First-principles data

DFT-PBEsol run on In2Al3As3P2 (R3m), +1% biaxial strain in the (0001) plane, other dimensions held finished: lowest Γ-point phonon frequency excluding acoustic modes (imaginary reported as negative) = 41.21 cm^-1
DFT-PBEsol run on TiSb2Rh9 (P-3m1, trigonal) finished: calculated energy gap = 0.0 eV
DSH run on Fr3CsBr4I4 (Amm2) finished: calculated energy gap = 3.5 eV
DFT-PBEsol run on Ga2InN2As (Imm2, orthorhombic), biaxially strained by +1.5% in the (001) plane finished: N(E) within ~0.2 eV of E_F = 0.142 states/eV per atom, total energy per atom referenced to zero strain = 2.878 meV per atom, mean biaxial stress (tension positive) = 1.852 GPa
DFT-r2SCAN run on InMn4Nb (F-43m, cubic) finished: heat of formation = 0.1 eV/atom
optB88-vdW run on germanium monoxide (Pmn2_1, orthorhombic) finished: atomic volume = 17 A^3/atom
DFT-PBEsol run on WSc2N4 (Fddd, orthorhombic) finished: atomic volume = 13 A^3/atom
DFT-HSE06 run on AuNaRb3ICl2 (Pm, monoclinic) finished: lattice constant a = 8.234 Å, b-axis lattice constant = 4.716 Å, c-axis length = 8.395 Å, density = 3.647 g/cm3, mean distance to the closest neighbouring atom = 3.226 Å, conventional unit-cell parameter β = 109.7 degrees
DFT (LDA) run on PtSn2S6 (P-3m1, trigonal), at the lattice parameters of Sn2PtSe6 (remark: doubtful: it relaxed to a cell whose proportions differ from the given one's by over 8%) finished: calculated min. direct gap = 0.943 eV
HSE12s run on Co3Ge (Pm-3m, cubic) (remark: without LO-TO splitting) finished: highest phonon wavenumber at q = 0 (without LO–TO splitting) = 270 cm^-1
PET-OMat-S (machine-learned potential) run on AlAuTe2 (I-42d, tetragonal) finished: atomic volume = 31 A^3/atom
r2SCAN+rVV10 run on Co5SbTe2 (I4/mmm) finished: N(E) within ~0.2 eV of E_F = 0.649 states/eV per atom, Hill-averaged shear modulus G_H = 39.08 GPa, Young's modulus (Voigt–Reuss–Hill average) = 95.08 GPa, elastic stiffness coefficient c11 = 180.4 GPa, elastic stiffness coefficient c12 = 24.93 GPa, elastic stiffness coefficient c13 = 28.93 GPa
DFT-PBEsol run on Zr3N2 (R-3m, rhombohedral), at p = 3 GPa finished: atomic volume = 14 A^3/atom
DFT (LDA) run on AlAuZr (F-43m, cubic) finished: atomic volume = 20 A^3/atom
MACE-MPA-0 (machine-learned potential) run on Mg2PdH4 (I4/mmm) (remark: without LO-TO splitting) finished: highest phonon wavenumber at q = 0 (without LO–TO splitting) = 1913 cm^-1
HSE06+D3(BJ) run on H4SnP2F2 (C2/m, monoclinic), biaxially strained by -2% in the (001) plane finished: lowest Γ-point phonon frequency excluding acoustic modes (imaginary reported as negative) = 68.34 cm^-1